DFT results

Zr5Ir4Co (P4/mmm) was studied in TASK, where its total magnetic moment per atom equals 0.10 μB/atom.
MgHg2WN4 (I-42m) was studied in GGA-PBEsol (remark: doubtful: the gap is so narrow that the bands may be inverted), where its electron band mass equals 0.36 m0.
Sc$_2$PtCu$_2$ (I4/mmm, tetragonal) was studied in HSE06 hybrid DFT, where its volume equals 16.3 A^3/atom.
Within SevenNet-0 (machine-learned potential), V$_2$CoIrSi$_2$ (P$\bar{4}$m2, tetragonal) is found to have a C$_{44}$ of 33.75 GPa, a ν$_{VRH}$ of 0.421, a longitudinal wave velocity of the polycrystalline aggregate of 5.335 km/s, a shear sound speed (polycrystalline) of 1.967 km/s and an elastic-constant Debye temperature T$_D$ of 272.6 K.